When the band of the Si-O stretch of OH bonded to Hf and Si (mixed with the torsion of OH bonded to Si; 2 modes per cell) at the reacting site before the step Hf-O-H* + Hf(NMe2)4 → Hf-O-Hf(NMe2)3* + HNMe2 (earlier: HfCl4 binds at O-H and loses Cl as HCl, then H2O replaces the grafted group's Cl with OH, releasing HCl (three times)) on α-cristobalite SiO<sub>2</sub>(101) surface with 4.9 single silanol groups per nm² (1.6 nm² cell) is calculated with rev-vdW-DF2 (remark: such values missed their lab check in r2SCAN+rVV10), the harmonic wavenumber (intensity-weighted mean) is 821 cm-1.